Calculated properties

monoclinic As2O3 (P21) (layer: kind 2 of 2) was studied in hybrid DFT (HSE06), where its computed monolayer band gap equals 5.20 eV.
Within r2SCAN with HSE06 band edges, P on Si's site in BaGa2Si2O8 (C2/c) (site 8f at 0.08 0.36 0.52, in the growth that favours it most) is found to have an E_form at the VBM (q = +1) of -3.57 eV and an E_form at the VBM (q = -1) of 6.66 eV.
A neutral Fe vacancy in FeTa3S6 (P6322) (Fe-rich) was studied in DFT (r2SCAN), where its unrelaxed defect formation energy equals 0.73 eV and its ΔM_net equals 3.1 μ_B.
A vacant Se site in orthorhombic InAsSe3 (Cmc21) (at (0, 0.08, 0.34), Wyckoff 4a) was studied in hybrid DFT (HSE06) (remark: further charges may be stable), where its trap level Et − Ev (2+/0) equals 1.00 eV, its trap depth Ec − Et (2+/0) equals 0.22 eV, its trap level Et − Ev (0/2-) equals 1.09 eV and its trap depth Ec − Et (0/2-) equals 0.13 eV.